Calculated properties

We ran ωB97M-V/C-PCM//B3LYP-D4 on HF2⁻ attack on a Ga(OH)2(H2O)-NHGa(OH)2(H2O) cluster representing GaN with Ga–N bond rupture in aqueous medium (extra explicit waters: 3, etchant: 1 M, path: new group binds to the metal first) (remark: this method missed its lab check; includes the metal's uptake of water; the metal may hold too few waters; forms with a further bridge, which can be much lower, were left out) and found that its G_rel of the 1st intermediate (intact bond, new metal-bound group other than H2O, T = 25 °C, referenced to separated reactants) is -24.2 kJ/mol, its G_rel of TS2 (Ga–F forming, 2 × H transfer, 25 °C, zero at isolated reactants) is -19.8 kJ/mol and its free energy of the third transition state (Ga-N bond breaking) with respect to the isolated reactants at 25 °C is 1.5 kJ/mol.
When HF2⁻ attack on a SiF3-Ge(SiH3)3 cluster representing SiGe with Si–Ge bond rupture in aqueous medium (3 additional explicit H₂O, etchant at 1 mol L⁻¹, associative reaction path) is calculated with ωB97M-V/SMD//B3LYP-D4 (remark: this method missed its lab check), the G_rel of the 1st intermediate (adduct, T = 25 °C, referenced to separated reactants) is -18.9 kJ/mol, the Gibbs free energy of TS2 (Si–F bond formation with H transfer) relative to the separated reactants at 25 °C is -1.2 kJ/mol, the G(INT2, adduct) − G(separated reactants) at 25 °C is -22.0 kJ/mol, the free energy of the third transition state (Si-Ge bond breaking) with respect to the isolated reactants at 25 °C is -7.7 kJ/mol, the ΔG(isolated reactants → IM3) at 25 °C (bond broken and new group on the center in IM3) is -27.1 kJ/mol and the ΔG(TS4) vs. separated reactants (H transfer, 25 °C) is -23.2 kJ/mol.
We ran DLPNO-CCSD(T)/CBS//B3LYP-D4 plus ωB97M-V/SMD solvation on the cleavage of the Si–O bond by H3PO4 in water for the Si(OH)F2-OSiH3 cluster model of SiO2 (3 additional explicit H₂O, etchant at 1 mol L⁻¹, associative reaction path) (remark: this method missed its lab check) and found that its G_rel of the 1st intermediate (adduct, T = 25 °C, referenced to separated reactants) is 31.4 kJ/mol and its relative Gibbs energy of the post-reaction complex (25 °C, separated reactants as zero) is 34.7 kJ/mol.
When the Si–O bond-breaking step in the wet etching of SiO2 (modeled by the SiF3-OSiH3 cluster) by aqueous HF with H3PO4 (3 additional explicit water molecules, 1 M preassociated etchant, associative pathway) is calculated with ωB97M-V/C-PCM//B3LYP-D4 (remark: this method missed its lab check), the G_rel of the 1st intermediate (adduct, T = 25 °C, referenced to separated reactants) is 7.5 kJ/mol.
When the reaction in which H2O2 in water oxidizes the germanium–silicon bond of the SiGe model cluster Ge(SiH3)(OH)2-SiH3 (6 more waters included explicitly, 1 mol dm⁻³ etchant, oxidation proceeds stepwise) is calculated with ωB97M-V/C-PCM//B3LYP-D4 (remark: this method missed its lab check), the free energy of INT1 (bond still intact) relative to isolated reactants at 25 °C is 86.5 kJ/mol, the Gibbs energy of the second intermediate relative to the separated reactants, with the bond intact, 25 °C is 35.3 kJ/mol, the ΔG_IM3 relative to the separated reactants, broken bond left unreplaced, 25 °C is 22.3 kJ/mol and the Gibbs energy of the fourth transition state relative to the separated reactants (Ge-O forms, O-O breaks and 2 H transfers, 25 °C) is 70.0 kJ/mol.
When Ge–O bond cleavage in Ge(OH)3-OSiH3 (a cluster model of SiGe oxide) by HF in aqueous solution (1 further explicit water, etchant at 1 mol/L, associative path) is calculated with ωB97M-V/C-PCM//B3LYP-D4 (remark: this method missed its lab check; a structure keeps a stray imaginary mode), the G_rel of the 1st intermediate (adduct, T = 25 °C, referenced to separated reactants) is 4.6 kJ/mol.
When the aqueous oxidation of the Ge-Si bond of Ge(OSiH3)2(SiH3)-SiH3 (a cluster model of SiGe under its native oxide) by H2O2 (3 further explicit waters, etchant at 1 mol/L, multistep oxidation) is calculated with r²SCAN-D4/SMD//B3LYP-D4 (remark: this method missed its lab check), the free energy of INT1 (bond still intact) relative to isolated reactants at 25 °C is 67.5 kJ/mol, the Gibbs energy of the second reaction intermediate referenced to the infinitely separated reactants (after bond scission, with no group in its place, 25 °C) is 50.2 kJ/mol and the Gibbs energy of the third transition state relative to the separated reactants (Ge-O forms, O-O breaks and 2 H transfers, 25 °C) is 73.8 kJ/mol.
When acid hydrolysis of the Si–O bond in the SiO2 cluster model Si(OH)2F-OSi(OH)3 by aqueous H3O⁺ (4 additional explicit H₂O, etchant at 1 mol L⁻¹, associative reaction path) is calculated with PBE0-D3(BJ)/SMD//B3LYP-D4 (remark: this method missed its lab check; a structure keeps a stray imaginary mode; probably too high, as the hydronium must stay beside the bond), the G_rel of the 1st intermediate (adduct, T = 25 °C, referenced to separated reactants) is 41.9 kJ/mol.